DFT results

compound, symmetry, functional, result
KEuIrH6, F-43m, r2SCAN meta-GGA, 1/α at 30.4 nm (TDDFT) 25.8 nm; 1/α at 58.4 nm (TDDFT) 12.1 nm; TDDFT reflectance at 30.4 nm 0.80 %; TDDFT reflectance at 58.4 nm 3.46 %
orthorhombic CaTiO3, -, r2SCAN meta-GGA, 1/α at 30.4 nm (TDDFT) 9.7 nm; 1/α at 58.4 nm (TDDFT) 7.1 nm; TDDFT reflectance at 30.4 nm 2.38 %; TDDFT reflectance at 58.4 nm 9 %
perovskite CaRuO3, -, r2SCAN meta-GGA, 1/α at 30.4 nm (TDDFT) 11.0 nm; 1/α at 58.4 nm (TDDFT) 7.6 nm; TDDFT reflectance at 30.4 nm 3.61 %; TDDFT reflectance at 58.4 nm 8.5 %
NiMnFeO4, Imma, r2SCAN meta-GGA, 1/α at 30.4 nm (TDDFT) 11.8 nm; 1/α at 58.4 nm (TDDFT) 6.6 nm; TDDFT reflectance at 30.4 nm 1.71 %; TDDFT reflectance at 58.4 nm 13.6 %
ZrRh, Pnma, r2SCAN meta-GGA, 1/α at 30.4 nm (TDDFT) 7.8 nm; 1/α at 58.4 nm (TDDFT) 9.7 nm; TDDFT reflectance at 30.4 nm 3.96 %; TDDFT reflectance at 58.4 nm 9.4 %
CsAg6Cl12, R-3, r2SCAN meta-GGA, 1/α at 30.4 nm (TDDFT) 34.1 nm; 1/α at 58.4 nm (TDDFT) 9.9 nm; TDDFT reflectance at 30.4 nm 0.42 %; TDDFT reflectance at 58.4 nm 8.7 %; α⁻¹(30.4 nm)/α⁻¹(58.4 nm) 3.4
Cu2HgSiTe3S, Cm, r2SCAN meta-GGA, 1/α at 30.4 nm (TDDFT) 32.7 nm; 1/α at 58.4 nm (TDDFT) 24.3 nm; TDDFT reflectance at 30.4 nm 0.18 %; TDDFT reflectance at 58.4 nm 3.5 %
Ag3Mo3O9(AsO4), P-1, r2SCAN meta-GGA, 1/α at 30.4 nm (TDDFT) 15.2 nm; 1/α at 58.4 nm (TDDFT) 9.6 nm; TDDFT reflectance at 30.4 nm 0.73 %; TDDFT reflectance at 58.4 nm 5.7 %
CaAuCd, Pnma, r2SCAN meta-GGA, 1/α at 30.4 nm (TDDFT) 12.3 nm; 1/α at 58.4 nm (TDDFT) 18.3 nm; TDDFT reflectance at 30.4 nm 1.48 %; TDDFT reflectance at 58.4 nm 1.6 %
wurtzite-derived Zn3MoN4, -, r2SCAN meta-GGA, 1/α at 30.4 nm (TDDFT) 17.0 nm; 1/α at 58.4 nm (TDDFT) 11.8 nm; TDDFT reflectance at 30.4 nm 0.63 %; TDDFT reflectance at 58.4 nm 8.9 %
Ti5Si3, P63/mcm, r2SCAN meta-GGA, 1/α at 30.4 nm (TDDFT) 9.7 nm; 1/α at 58.4 nm (TDDFT) 40.0 nm; TDDFT reflectance at 30.4 nm 1.52 %; TDDFT reflectance at 58.4 nm 9.2 %
NpNiRu, Imma, r2SCAN meta-GGA, 1/α at 30.4 nm (TDDFT) 15.0 nm; 1/α at 58.4 nm (TDDFT) 6.4 nm; TDDFT reflectance at 30.4 nm 1.86 %; TDDFT reflectance at 58.4 nm 10.9 %
HfMoP, P-62m, r2SCAN meta-GGA, 1/α at 30.4 nm (TDDFT) 7.9 nm; 1/α at 58.4 nm (TDDFT) 9.8 nm; TDDFT reflectance at 30.4 nm 2.61 %; TDDFT reflectance at 58.4 nm 35.4 %
CaF2-type FeSi2, -, r2SCAN meta-GGA, 1/α at 30.4 nm (TDDFT) 62.6 nm; 1/α at 58.4 nm (TDDFT) 16.0 nm; TDDFT reflectance at 30.4 nm 0.38 %; TDDFT reflectance at 58.4 nm 19.8 %
MgAl2O4 spinel, -, r2SCAN meta-GGA, 1/α at 30.4 nm (TDDFT) 26.9 nm; 1/α at 58.4 nm (TDDFT) 5.7 nm; TDDFT reflectance at 30.4 nm 0.95 %; TDDFT reflectance at 58.4 nm 24.0 %
Ba2MnS3, Pnma, r2SCAN meta-GGA, 1/α at 30.4 nm (TDDFT) 79.4 nm; 1/α at 58.4 nm (TDDFT) 7.9 nm; TDDFT reflectance at 30.4 nm 0.44 %; TDDFT reflectance at 58.4 nm 12.6 %
Y5Ir2O12, C2/m, r2SCAN meta-GGA, 1/α at 30.4 nm (TDDFT) 10.9 nm; 1/α at 58.4 nm (TDDFT) 9.0 nm; TDDFT reflectance at 30.4 nm 3.52 %; TDDFT reflectance at 58.4 nm 6.3 %
ThFe4Al8, I4/mmm, r2SCAN meta-GGA, 1/α at 30.4 nm (TDDFT) 46.3 nm; 1/α at 58.4 nm (TDDFT) 23.0 nm; TDDFT reflectance at 30.4 nm 0.39 %; TDDFT reflectance at 58.4 nm 5.7 %
MgSi23, Pm-3n, r2SCAN meta-GGA, 1/α at 30.4 nm (TDDFT) 367.1 nm; 1/α at 58.4 nm (TDDFT) 73.8 nm; TDDFT reflectance at 30.4 nm 0.13 %; TDDFT reflectance at 58.4 nm 3.8 %; α⁻¹(30.4 nm)/α⁻¹(58.4 nm) 5.0
RhAl5, I4/mcm, r2SCAN meta-GGA, 1/α at 30.4 nm (TDDFT) 59.0 nm; 1/α at 58.4 nm (TDDFT) 44.7 nm; TDDFT reflectance at 30.4 nm 0.22 %; TDDFT reflectance at 58.4 nm 4 %
MnSc4S7, Cm, r2SCAN meta-GGA, 1/α at 30.4 nm (TDDFT) 16.9 nm; 1/α at 58.4 nm (TDDFT) 15.2 nm; TDDFT reflectance at 30.4 nm 0.77 %; TDDFT reflectance at 58.4 nm 15.0 %
SrLaMgRuO6, Pc, r2SCAN meta-GGA, 1/α at 30.4 nm (TDDFT) 17.7 nm; 1/α at 58.4 nm (TDDFT) 8.1 nm; TDDFT reflectance at 30.4 nm 1.71 %; TDDFT reflectance at 58.4 nm 7.2 %
ZrNbC2, R-3m, r2SCAN meta-GGA, 1/α at 30.4 nm (TDDFT) 6.9 nm; 1/α at 58.4 nm (TDDFT) 7.9 nm; TDDFT reflectance at 30.4 nm 4.24 %; TDDFT reflectance at 58.4 nm 30.8 %
B2 VFe, -, r2SCAN meta-GGA, 1/α at 30.4 nm (TDDFT) 20.4 nm; 1/α at 58.4 nm (TDDFT) 8.3 nm; TDDFT reflectance at 30.4 nm 0.35 %; TDDFT reflectance at 58.4 nm 12.0 %